First-principles data

MgHf2Sn (P4/mmm, #123)
functional: r2SCAN meta-GGA
bulk modulus K: 99 GPa

BaMgInSn2 (I-4m2)
functional: HSE06 hybrid DFT
bulk modulus K: 39 GPa